formula, space group, system, method, remark, result
amorphous HfO2 with 6.7 F per nm², -, "Cl atom (in ClF; bonded to F) of reacted ClF3 (split into ClF2 (on Hf) and F (on Hf)), coverage 0.84 per nm²", r2SCAN on r2SCAN+rVV10 geometries, "one small patch, and a learned potential made the glass; the surface is metastable, as it has a lower form; other products may be lower; less sure, as electrons probably drifted into a level that the hole pulls down", "final-state Bader charge of Cl, including the core-hole charge 0.72 e; gain in QTAIM electron population of the adsorbate due to the core hole (exaggerates the charge transfer) 0.35"
"WF6 adsorbed on GaN(10-10), with one OH on each top Ga and one H on each top N", -, "coverage 1.01 per nm², intact", ωB97M-V//r2SCAN+rVV10, "not checked against measurements; at best metastable, as a reacted form is lower in r2SCAN+rVV10; a bond of the surface opens", E_ads (negative for stable adsorption) -1.36 eV
"hydroxylated Al2O3(0001) of the α phase, with 15.3 bridging OH groups per nm²", -, "reaction O-H* + GeCl4 → O-GeCl3* + HCl (first ligand exchange), simulation cell of area 1.37 nm²", transition-state theory on r2SCAN+rVV10, this method missed its lab check on barriers, log10(r/s⁻¹) per free site from the gas at 1 Torr and 100 °C -0.6; log10(r/s⁻¹) per free site from the gas at 1 Torr and 200 °C -0.2; log10(r/s⁻¹) per free site from the gas at 1 Torr and 300 °C 0.1; log10(r/s⁻¹) per free site from the gas at 1 Torr and 400 °C 0.3; common logarithm of the rate coefficient in s⁻¹ for reaction from the adsorbed state at T = 100 °C 4.6; common logarithm of the rate coefficient in s⁻¹ for reaction from the adsorbed state at T = 200 °C 6.2
a-SiO2 functionalized with OH at 4.1 groups/nm², -, "Hf atom (bonded to 4 O, and to O of the surface) of intact adsorbed Hf(OEt)4, 0.34 nm⁻² coverage", HSE06 ΔSCF on r2SCAN+rVV10 geometries, "not checked against measurements; one small patch, and a learned potential made the glass; the surface is metastable, as it has a lower form; at best metastable, as a reacted form is lower; less sure for a transition metal in a compound", core-level Hf 4f7/2 binding-energy shift (relative to Hf bonded to 4 O in gaseous Hf(OEt)4) 0.37 eV
clean β-Si3N4(0001) slab, -, "C atom (in C12H9Co2O6; bonded to C and 2 Co, and to Si of the surface) of reacted dicobalt hexacarbonyl tert-butylacetylene (split into C12H9Co2O6 (on N and Si) and H (on N)), 0.67 nm⁻² coverage", PBEsol ΔSCF on r2SCAN+rVV10 geometries, "not checked against measurements; the surface is metastable, as it has a lower form; other products may be lower", "core-level C 1s binding-energy shift (relative to C bonded to H, C and 2 Co in gaseous CCTBA) -1.25 eV"
tetragonal ordered In0.5Al0.5P, P-4m2, "point defect Be(In), best-case growth conditions for incorporation, μ_Be = -0.23 eV and μ_In = -0.27 eV with the elemental standard states as zero", r2SCAN with HSE06 band edges, not checked against measurements, formation energy at the VBM for charge state +1 1.56 eV; formation energy at the VBM for charge state -1 1.37 eV; formation energy with the Fermi level at midgap 0.24 eV
one adsorbed Zn atom on an Rh(111) substrate, -, -, r2SCAN+rVV10, this method missed its lab check on metal adatoms; the slab's magnetism may be an artefact, "adatom adsorption energy E_ads (gas-phase atom as zero, negative if bound) -2.099 eV"
bimolecular gas-phase exchange TaH3Cl2 + BH3 → TaH4Cl + BH2Cl, -, -, collision-limit rate theory on PBE0-D3(BJ)//ωB97X-D3(BJ), "not checked against measurements; no saddle was found, and the real rate may be far lower; the pair may be trapped as a complex", "log10 k∞ at 100 °C (upper limit, k∞ in cm³ molecule⁻¹ s⁻¹) -23.5; log10 k∞ at 200 °C (upper limit, k∞ in cm³ molecule⁻¹ s⁻¹) -20.2; log10 k∞ at 300 °C (upper limit, k∞ in cm³ molecule⁻¹ s⁻¹) -18.1; log10 k∞ at 400 °C (upper limit, k∞ in cm³ molecule⁻¹ s⁻¹) -16.6"